| compound | system | functional | shortest Sb-Cu distance from the solute [Å] | Bader charge of the Sb solute [e] | Voronoi volume of the Sb solute [Å³] |
|---|---|---|---|---|---|
| fcc Cu Σ9 (221)[1-10] symmetrical tilt grain boundary with Sb impurity | most stable site, one solute atom per 0.77 nm² | r²SCAN | 2.56 | 0.07 | 13.7 |